Computed values

Co4ZnGa3 (R-3m), (10-10) surface, 3.5 Å film by r2SCAN meta-GGA (remark: doubtful) -> vacuum work function 4.34 eV